We ran r2SCAN+rVV10 on the reaction B-N + CH3OH → B-OCH3 + H-N of one molecule with one B-N bond in amorphous SiBCN with 8% H (modelled as Si28B24N54C8H10) (at one 1.44 Å bond picked as typical, with the attacked B bonded to 2 N and 1 C, and the leaving N to 2 B and 1 Si at angles of 117° and 121° to the bond, before the molecule comes) (remark: the glass is a bond-switching model) and found that its net atomic charge on the attacked B (Bader) is 2.18 e and its QTAIM charge of the leaving N atom is -2.28 e.